Calculated properties

Calculations on Cs₂TiF₆ (P3̄m1) (lattice fixed to that of Cs₂ZrF₆) with DFT-LDA (remark: doubtful) yield a direction-averaged hole mass m_h (harmonic mean) of 4.629 m_0.

Calculations on Sr₃SiSe (P3m1) (1 GPa) with DFT (PBE) (remark: doubtful) yield a direction-averaged hole mass m_h (harmonic mean) of 0.474 m_0.

With GLLB-SC, we obtain for TlGaSeTe (P4/mbm) a direction-averaged hole mass m_h (harmonic mean) of 0.613 m_0.

Calculations on Cs₂GeSe₃ (C2/m) with DFT (PBEsol) yield a direction-averaged hole mass m_h (harmonic mean) of 1.423 m_0.

Calculations on Ba₃Ti₂SnO₉ (Cmmm) (under uniaxial strain of +1.2% in the [100] direction) with r²SCAN+D3(BJ)-ATM (remark: doubtful) yield a direction-averaged hole mass m_h (harmonic mean) of 1.247 m_0.

With RPBE, we obtain for ScGaAlN₃ (Imm2) a direction-averaged hole mass m_h (harmonic mean) of 0.485 m_0.

With r2SCAN meta-GGA, we obtain for YGa₂N₃ (P2₁/m) a direction-averaged hole mass m_h (harmonic mean) of 0.850 m_0.

With r2SCAN meta-GGA, we obtain for a freestanding sheet of Sb₂Te₃ (remark: doubtful) a direction-averaged hole mass m_h (harmonic mean) of 0.382 m_0.

Calculations on KBiO₂ (R3̄m) with DFT (PBEsol) yield a direction-averaged hole mass m_h (harmonic mean) of 2.439 m_0.

Calculations on ordered Sn₀.₂Si₀.₈C (R3m) with GFN1-xTB (tight binding) yield a direction-averaged hole mass m_h (harmonic mean) of 1.187 m_0, a modulus of rigidity (Hill average) of 122.1 GPa, a Hill Young's modulus E_H of 304.2 GPa, an elastic stiffness coefficient c11 of 396.6 GPa and an elastic stiffness coefficient c12 of 127.8 GPa.

With WC, we obtain for a freestanding sheet of ordered Hf₀.₅Zr₀.₅S₂ (+6% in-plane biaxial strain) (remark: doubtful) a direction-averaged hole mass m_h (harmonic mean) of 1.097 m_0.

With r2SCAN meta-GGA, we obtain for GaIn₂BN₄ (Pm) a direction-averaged hole mass m_h (harmonic mean) of 0.343 m_0.

Calculations on ordered Ba₀.₅Sr₀.₅Hf₀.₅Zr₀.₅O₃ (P4/nmm) ([001], [110] shear strain component = +1.5%) with DFT (PBEsol) (remark: doubtful) yield a direction-averaged hole mass m_h (harmonic mean) of 1.196 m_0.

Calculations on ordered Sn₀.₇₅Ge₀.₂₅SSe (P3̄m1) with GLLB-SC yield a direction-averaged hole mass m_h (harmonic mean) of 0.556 m_0.

Calculations on SbNbO4 (Cmmm) with DFT (PBEsol) (remark: doubtful) yield a direction-averaged hole mass m_h (harmonic mean) of 0.962 m_0.

With DFT (PBE), we obtain for B₄PN₃ (P4̄3m) a direction-averaged hole mass m_h (harmonic mean) of 0.423 m_0, a modulus of rigidity (Hill average) of 261.2 GPa, a Hill Young's modulus E_H of 596.6 GPa, an elastic stiffness coefficient c11 of 566.2 GPa and an elastic stiffness coefficient c12 of 133.4 GPa.